Q: What does DFT (PBE) give for ordered RbBr0.5I0.5 [P4/mmm] (lattice parameters set to Cs2BrI values)?
A: The calculated min. direct gap is 3.643 eV.

Task: estimate the HSE06@PBE result for 10H-SiC [P3m1] (+3.6% uniaxial strain along [1-100], other dimensions held).
Answer: calculated min. direct gap 4.038 eV
In experiments on unstrained SiC (cubic, F-43m), the smallest direct gap is 6.0 eV (300 K).

Q: What does HSE06@PBE give for NbTaO5 [Pmm2] (uniaxial strain ∥ [001]: -3%)?
A: The calculated min. direct gap is 4.329 eV.

Q: What does PBEsol+D3 give for NaSi2N3 [Cmc2_1] (-2.4% [010] uniaxial strain, lateral dimensions fixed)?
A: The calculated min. direct gap is 4.536 eV.

Q: What does HSE06@PBE give for MgSO4 [I-4]?
A: The calculated min. direct gap is 7.447 eV.

Q: What does DFT (PBEsol) give for ordered Sc0.875In0.125N [P2/m] (P = 12 GPa)?
A: The calculated min. direct gap is 0.279 eV.

Q: What does DFT (r2SCAN) give for In7P4As3 [Cm] ((001) biaxial strain, ε_∥ = +2.4%, ε_⊥ = 0)?
A: The calculated min. direct gap is 0.348 eV.

Q: What does optB88-vdW give for GaAl2BN4 [Cm]?
A: The calculated min. direct gap is 3.067 eV.

Q: What does DFT (PBE) give for ordered Hf0.5Zr0.5O2 [P-4m2] (-1.2% isotropic strain within the (100) plane)?
A: The calculated min. direct gap is 4.330 eV.

Task: estimate the DFT-LDA result for HfSSe [P3m1] (shear strain of +4.5% between the [1-100] and [11-20] directions).
Answer: calculated min. direct gap 1.173 eV

Task: estimate the HSE06@PBE result for WMoSe2Te2 [P3m1] (at 1.5 GPa).
Answer: calculated min. direct gap 1.810 eV

Task: estimate the HSE06@PBE result for ordered Ga0.5Al0.5N [P3m1] (-1% isotropic strain within the (0001) plane).
Answer: calculated min. direct gap 4.140 eV

Task: estimate the HSE06@PBE result for PtHf2S4Se2 [P-3m1].
Answer: calculated min. direct gap 2.148 eV

Task: estimate the PBE0 result for tetragonal TiPbO3 [P4mm].
Answer: calculated min. direct gap 4.696 eV

Q: What does LDA+U give for SnHfO4 [Cm]?
A: The calculated min. direct gap is 2.903 eV.

Q: What does HSE06@PBE give for rock-salt CsBr [Fm-3m]?
A: The calculated min. direct gap is 5.572 eV.
Measurements on CsBr (Pm-3m) find a band gap of 7.18 eV.

Q: What does HSEsol give for a sheet of Cd2SeS?
A: The calculated min. direct gap is 2.449 eV.

Q: What does HSE06@PBE give for ordered In0.5Ga0.5P [P3m1]?
A: The calculated min. direct gap is 1.179 eV.
When In0.5Ga0.5P (alloy, F-43m) is measured, the band gap is 1.9 eV (298 K, direct, random alloy (disordered Ga/In)).

Q: What does DFT (PBE) give for Hf2Sn2S7Se [Cm]?
A: The calculated min. direct gap is 0.297 eV.

Q: What does DFT (PBEsol) give for ordered TiSi0.5Ge0.5N2O [P1] ((001) biaxial strain, ε_∥ = +1%, ε_⊥ = 0)?
A: The calculated min. direct gap is 2.491 eV.

Q: What does DFT (PBEsol) give for GaBN2 [P3m1]?
A: The calculated min. direct gap is 3.318 eV.

Task: estimate the PW91 result for WTiLi2O6 [R3] (P = 6 GPa).
Answer: calculated min. direct gap 3.578 eV

Task: estimate the HSE06@PBE result for ordered InGa0.5Al0.5O3 [Cm] (-2.4% isotropic strain within the (100) plane).
Answer: calculated min. direct gap 3.484 eV

Q: What does DFT (PBE) give for YSrNa3Se4 [P-43m] (lattice parameters set to Na3CaYSe4 values)?
A: The calculated min. direct gap is 2.704 eV.